Cs2KMn(CN)6 in P21/c | r²SCAN shifted to the HSE06 gap | static index of refraction (electronic only) 1.59 | ε_inf 2.52 | index of refraction at 589 nm 1.61 | birefringence in the long-wavelength limit 0.013 | Δn(589 nm) 0.015 | optical absorption edge at 1 μm⁻¹ (direct transitions only) 2.70 eV
MgV4O8F4 in No. 1 | r²SCAN+U shifted to the HSE06 gap | static index of refraction (electronic only) 2.05 | ε_inf 4.20 | index of refraction at 589 nm 2.15 | birefringence in the long-wavelength limit 0.244 | Δn(589 nm) 0.282 | optical absorption edge at 1 μm⁻¹ (direct transitions only) 2.46 eV
CaLaMo2O8 in No. 82 | r²SCAN+U shifted to the HSE06 gap | static index of refraction (electronic only) 2.20 | ε_inf 4.85 | index of refraction at 589 nm 2.10 | birefringence in the long-wavelength limit 0.064 | Δn(589 nm) 0.181 | optical absorption edge at 1 μm⁻¹ (direct transitions only) 1.42 eV
C11H14N2O2 in No. 15 | r²SCAN+rVV10 shifted to the HSE06 gap | static index of refraction (electronic only) 1.63 | ε_inf 2.67 | index of refraction at 589 nm 1.65 | birefringence in the long-wavelength limit 0.149 | Δn(589 nm) 0.156 | V-number 55
Ba2HOBr in P3m1 | r²SCAN+rVV10 shifted to the HSE06 gap | static index of refraction (electronic only) 1.84 | ε_inf 3.39 | index of refraction at 589 nm 1.88 | birefringence in the long-wavelength limit 0.016 | Δn(589 nm) 0.015 | V-number 29
SrCeGe2O7 in No. 5 | r²SCAN shifted to the HSE06 gap | static index of refraction (electronic only) 1.82 | ε_inf 3.33 | index of refraction at 589 nm 1.87 | birefringence in the long-wavelength limit 0.040 | Δn(589 nm) 0.043 | V-number 26
Ba3DyRhO6 in No. 167 | r²SCAN shifted to the HSE06 gap | static index of refraction (electronic only) 2.10 | ε_inf 4.41 | index of refraction at 589 nm 2.16 | birefringence in the long-wavelength limit 0.104 | Δn(589 nm) 0.118 | V-number 26
C4H14F6N2O6P2U2 in No. 14 | r²SCAN+rVV10 shifted to the HSE06 gap | static index of refraction (electronic only) 1.62 | ε_inf 2.61 | index of refraction at 589 nm 1.63 | birefringence in the long-wavelength limit 0.038 | Δn(589 nm) 0.040 | V-number 60
ordered Cs0.5Rb1.5O in No. 224 | r²SCAN+rVV10 shifted to the HSE06 gap | static index of refraction (electronic only) 1.85 | ε_inf 3.42 | index of refraction at 589 nm 1.93 | optical absorption edge at 1 μm⁻¹ (direct transitions only) 3.47 eV | calculated offset of the absorption onset above the band gap 0.79 eV | optical absorption edge at 10 μm⁻¹ (direct transitions only) 3.75 eV
C7H5N5O3 in No. 62 | r²SCAN+rVV10 shifted to the HSE06 gap | static index of refraction (electronic only) 2.01 | ε_inf 4.02 | index of refraction at 589 nm 2.35 | birefringence in the long-wavelength limit 0.904 | Δn(589 nm) 1.554 | optical absorption edge at 1 μm⁻¹ (direct transitions only) 2.45 eV
Fr2RbPdF6 in No. 139 | r²SCAN shifted to the HSE06 gap | static index of refraction (electronic only) 1.61 | ε_inf 2.58 | index of refraction at 589 nm 1.63 | birefringence in the long-wavelength limit 0.013 | Δn(589 nm) 0.006 | V-number 38
KUTaO6 in Imma | r²SCAN shifted to the HSE06 gap | static index of refraction (electronic only) 1.96 | ε_inf 3.84 | index of refraction at 589 nm 2.02 | birefringence in the long-wavelength limit 0.023 | Δn(589 nm) 0.026 | V-number 22
Ta9VO25 in No. 82 | r²SCAN shifted to the HSE06 gap | static index of refraction (electronic only) 2.10 | ε_inf 4.40 | index of refraction at 589 nm 2.16 | birefringence in the long-wavelength limit 0.081 | Δn(589 nm) 0.091 | V-number 25
Fr2NbBr5Cl in I4mm | r²SCAN+rVV10 shifted to the HSE06 gap | static index of refraction (electronic only) 1.93 | ε_inf 3.74 | index of refraction at 589 nm 2.00 | birefringence in the long-wavelength limit 0.029 | Δn(589 nm) 0.034 | optical absorption edge at 1 μm⁻¹ (direct transitions only) 1.72 eV
delafossite CuCoO2 in R-3m | r²SCAN+U shifted to the HSE06 gap | static index of refraction (electronic only) 2.72 | ε_inf 7.41 | index of refraction at 589 nm 2.98 | birefringence in the long-wavelength limit 0.171 | Δn(589 nm) 0.238 | optical absorption edge at 1 μm⁻¹ (direct transitions only) 3.21 eV
Tl3PuF7 in Cm | r²SCAN shifted to the HSE06 gap | static index of refraction (electronic only) 1.74 | ε_inf 3.03 | index of refraction at 589 nm 1.78 | birefringence in the long-wavelength limit 0.048 | Δn(589 nm) 0.057 | V-number 29